Calculated properties

formula & symmetry & case & functional & remark & theoretical bandgap [eV] & observed \\
\hline
YInN & No. 156 & (4+4) SL & mTASK & - & 0.00 & - \\
NpAlGa & No. 191 & (2+2) SL & HSE12s & - & 0.00 & - \\
CoNiSi$_{2}$ & No. 11 & (2+2) SL & HSE06 & - & 0.00 & - \\
Ga2AsP & Pca21 & 2 + 2 superlattice & HSE03 & - & 1.57 & GaP0.5As0.5 (alloy, F-43m): band gap = 2.05 eV \\
NbAu$_{4}$Ag & No. 123 & - & AM05 & - & 0.00 & - \\
AgInSe2 & R-3m & - & HSE06 & doubtful & 0.26 & AgInSe2 (I-42d): band gap = 1.18 eV \\
RbZnAs & P63/mmc & - & HSEsol & - & 1.01 & - \\
MnFeCoGa & No. 119 & (3+3) SL & PBEsol+DMFT & - & 0.00 & - \\